DFT results

| compound | space group | case | theory | remark | surface formation energy [J/m2] | experiment |
|---|---|---|---|---|---|---|
| GeSiN2O | Cm | (010) surface, 8.9 Å film | PET-OMat-S (machine-learned potential) | - | 1.80 | - |
| InGaSb$_{2}$(11$\bar{2}$0) surface | P3m1, trigonal | 9.1 Å slab | TPSS | doubtful: it includes the strain energy of another functional's geometry | 0.30 | - |
| In$_{3}$Al$_{2}$As$_{2}$Sb$_{3}$(100) surface | Imm2, orthorhombic | 4.4 Å slab | r²SCAN | doubtful: it includes the strain energy of another functional's geometry | 0.47 | - |
| indium metal(001) surface | Im$\bar{3}$m, cubic | 11.5 Å slab | SCAN | doubtful: it includes the strain energy of another functional's geometry | 0.41 | In (I4/mmm): mean surface energy = 0.6 J/m² |
| GaAlN2 | Pmc21 | (010) surface, 11.0 Å film | r²SCAN | doubtful: it includes the strain energy of another functional's geometry | 1.87 | - |
| CuSn$_{4}$(110) surface | Ccce, orthorhombic | 5.6 Å slab | PBEsol | doubtful: it includes the strain energy of another functional's geometry | 0.58 | - |
| InGaAlP$_{3}$(010) surface | Imm2, orthorhombic | 9.9 Å slab | PBEsol | - | 0.85 | - |
| TiTaW$_{2}$(010) surface | Cmm2, orthorhombic | 6.8 Å slab | SevenNet-0 (machine-learned potential) | - | 2.87 | - |
| WGeSi(100) surface | I4mm, tetragonal | 4.9 Å slab | PBEsol | - | 2.42 | - |
| zinc blende gallium(III) nitride(110) surface | F$\bar{4}$3m, cubic | 9.7 Å slab | PBE | - | 1.70 | - |
| CdZnS$_{2}$(11$\bar{2}$0) surface | P3m1, trigonal | 7.9 Å slab | PBE | - | 0.28 | - |
| In$_{3}$NP$_{2}$(11$\bar{2}$0) surface | P3m1, trigonal | 5.9 Å slab | r²SCAN+D4 | - | 0.78 | - |
| bcc molybdenum(110) surface | - | 4.5 Å slab | PET-OMat-S (machine-learned potential) | - | 2.65 | Mo (Im-3m): mean surface energy = 1.96 J/m² (at melting point) |
| D022 tantalum trialuminide(100) surface | - | 3.9 Å slab | PBE | - | 2.00 | - |
| BAl$_{2}$P$_{2}$As(100) surface | Imm2, orthorhombic | 7.3 Å slab | PBE | doubtful: it includes the strain energy of another functional's geometry | 0.86 | - |
| hafnium zirconate(100) surface | Pmmn, orthorhombic | 5.4 Å slab | PET-OMAD-S (machine-learned potential) | - | 1.84 | - |